{"formula": "Ti", "sg": "P6/mmm", "case": "Zn substituting for Ti (11-fold site), 1 in 36", "xc": "hybrid DFT (HSE06)", "substitution energy [eV]": 0.20}
{"formula": "alpha′-gallium(III) sulfide", "sg": "Cc, #9", "case": "Te_Ga center (site 1 of 2), 1 out of 24", "xc": "DFT (r2SCAN)", "substitution energy [eV]": 3.71}
{"formula": "BaCa3Ir", "sg": "R-3m, #166", "case": "K_Ba center, 1 out of 7", "xc": "DFT (PBEsol)", "substitution energy [eV]": 0.27}
{"formula": "MgPb2S2Se", "sg": "P3m1, #156", "case": "Sb_Se center, 1 out of 4", "xc": "DFT (PBEsol)", "substitution energy [eV]": 2.41}
{"formula": "TaIr3Al2", "sg": "P4/mmm, #123", "case": "In_Al center, 1 out of 8", "xc": "DFT (r2SCAN)", "substitution energy [eV]": 2.59}
{"formula": "Mg2CdZn3Te6", "sg": "P1, #1", "case": "Cu_Mg center (site 2 of 2), 1 out of 4", "xc": "r2SCAN+rVV10", "remark": "doubtful: it includes the strain energy of another functional's geometry", "substitution energy [eV]": 2.43}
{"formula": "Ba4GeP", "sg": "Fddd, #70", "case": "Ga_Ge center, 1 out of 4", "xc": "hybrid DFT (HSE06)", "remark": "doubtful: it includes the strain energy of another functional's geometry", "substitution energy [eV]": 1.05}
{"formula": "La2Au", "sg": "Pnma, #62", "case": "Cu_Au center, 1 out of 8", "xc": "hybrid DFT (HSE06)", "remark": "doubtful: it includes the strain energy of another functional's geometry", "substitution energy [eV]": 1.48}
{"formula": "Mg4Rh7As6", "sg": "Im-3m, #229", "case": "Zn_Mg center, 1 out of 8", "xc": "DFT (PBEsol)", "substitution energy [eV]": 1.19}
{"formula": "MgYCu", "sg": "Pbcm, #57", "case": "In_Mg center, 1 out of 8", "xc": "DFT (r2SCAN)", "substitution energy [eV]": -0.88}
{"formula": "Zr2AuAl2", "sg": "P4/mbm, #127", "case": "Ag_Au center, 1 out of 8", "xc": "SevenNet-0 (machine-learned potential)", "substitution energy [eV]": 0.89}
{"formula": "Sn3Si5", "sg": "I-42m, #121", "case": "Sb_Sn center (site 2 of 2), 1 out of 15", "xc": "DFT-LDA", "remark": "doubtful", "substitution energy [eV]": 0.74}
{"formula": "lithium oxide", "sg": "Fm-3m, #225", "case": "Sn_Li center, 1 out of 16", "xc": "DFT (PBEsol)", "substitution energy [eV]": 5.54}
{"formula": "Ti2CuSn", "sg": "P4/mmm", "case": "Au substituting for Cu, 1 in 8", "xc": "r2SCAN+SOC", "remark": "doubtful: it includes the strain energy of another functional's geometry", "substitution energy [eV]": -0.65}
{"formula": "PtNi2Al3", "sg": "P4/mmm", "case": "Cd substituting for Al (14-fold site), 1 in 12", "xc": "hybrid DFT (HSE06)", "remark": "doubtful: it includes the strain energy of another functional's geometry", "substitution energy [eV]": 1.50}
{"formula": "BaMgAu", "sg": "P-6m2, #187", "case": "K_Ba center, 1 out of 8", "xc": "DFT (PBEsol)", "substitution energy [eV]": 0.81}
{"formula": "Sr2IrPt3Al4", "sg": "C222, #21", "case": "Ag_Pt center (4-fold site), 1 out of 9", "xc": "hybrid DFT (HSE06)", "substitution energy [eV]": 2.40}
{"formula": "Cd4Zn3S7", "sg": "Imm2", "case": "As substituting for S (site 4 of 7), 1 in 14", "xc": "MACE-MPA-0 (machine-learned potential)", "substitution energy [eV]": 1.70}
{"formula": "Ga5Al3As8", "sg": "P-4m2, #115", "case": "Te_As center (next to 1 Al and 3 Ga), 1 out of 32", "xc": "DFT (PBEsol)", "remark": "doubtful", "substitution energy [eV]": 0.73}
{"formula": "GdMnSi", "sg": "P4/nmm", "case": "Ge substituting for Si, 1 in 8", "xc": "DFT (r2SCAN)", "remark": "doubtful: the cell isn't fully relaxed", "substitution energy [eV]": -0.20}
{"formula": "CdB2GeO6", "sg": "R-3, #148", "case": "Be_B center, 1 out of 8", "xc": "DFT (r2SCAN)", "substitution energy [eV]": 2.77}
{"formula": "LiTbCu2P2", "sg": "C2/m, #12", "case": "Mg_Li center, 1 out of 4", "xc": "DFT (PBEsol)", "substitution energy [eV]": 0.77}
{"formula": "Ti2AlN MAX phase", "case": "As_Al center, 1 out of 8", "xc": "DFT-LDA", "remark": "doubtful: it includes the strain energy of another functional's geometry", "substitution energy [eV]": -0.41}
{"formula": "Co2AgS4", "sg": "I41/amd, #141", "case": "Bi_Ag center, 1 out of 4", "xc": "BEEF-vdW", "substitution energy [eV]": 0.25}
{"formula": "MAX-phase niobium gallium carbide", "case": "Li_Ga center, 1 out of 8", "xc": "rMS-RPBEl", "remark": "doubtful: it includes the strain energy of another functional's geometry", "substitution energy [eV]": 1.57}
{"formula": "Mg2CdZn3S6", "sg": "Cm, #8", "case": "Cl_S center (next to 2 Cd and 2 Zn), 1 out of 12", "xc": "hybrid DFT (HSE06)", "substitution energy [eV]": 1.70}
{"formula": "HfZr3Al2C2", "sg": "P3m1", "case": "Ge substituting for C (next to 6 Zr), 1 in 8", "xc": "SevenNet-l3i5 (machine-learned potential)", "substitution energy [eV]": 2.16}
{"formula": "HfZrC", "sg": "P3m1, #156", "case": "O_C center, 1 out of 9", "xc": "vdW-DF2", "remark": "doubtful: it includes the strain energy of another functional's geometry", "substitution energy [eV]": -3.55}
{"formula": "Si7C3", "sg": "Cm, #8", "case": "Al_Si center (site 4 of 7), 1 out of 21", "xc": "DFT (PBEsol)", "substitution energy [eV]": -0.19}
{"formula": "Ba3Pd4Zn4", "sg": "I-42m, #121", "case": "Au_Zn center, 1 out of 12", "xc": "SevenNet-l3i5 (machine-learned potential)", "substitution energy [eV]": -0.35}
{"formula": "V5MoSi2", "sg": "P-4m2, #115", "case": "Zr_V center (site 1 of 2), 1 out of 20", "xc": "DFT (PBEsol)", "substitution energy [eV]": 1.41}
{"formula": "orthorhombic MnAl6", "case": "In_Mn center, 1 out of 4", "xc": "BEEF-vdW", "remark": "doubtful: it includes the strain energy of another functional's geometry", "substitution energy [eV]": 3.78}